Calculated properties

Pd<sub>6</sub>ZrY (331) in No. 225 was studied in DFT (r2SCAN), where its surface energy equals 1.88 J/m^2.

The (21-2) surface of LaSeS in P21/c was studied in DFT (r2SCAN), where its surface energy equals 0.59 J/m^2.

FeMnSi<sub>2</sub> (110) in No. 4 was studied in DFT (r2SCAN), where its surface energy equals 1.84 J/m^2.

Ga<sub>4</sub>GeS<sub>4</sub> (110) in No. 205 was studied in DFT (r2SCAN), where its surface energy equals 0.75 J/m^2.

The (111) surface of FeCoNi6 in Fm-3m was studied in DFT (r2SCAN), where its surface energy equals 2.20 J/m^2.

Pt<sub>3</sub>Ir<sub>2</sub>P<sub>10</sub> (102) in No. 14 was studied in DFT (r2SCAN), where its surface energy equals 1.53 J/m^2.

Within r²SCAN+rVV10, the (10-14) surface of WSe2 in P-6m2 (remark: may be polar) is found to have a surface energy of 1.22 J/m^2.

Within r²SCAN+rVV10, SnLi<sub>2</sub>S<sub>3</sub> (131) in No. 12 is found to have a surface energy of 0.51 J/m^2.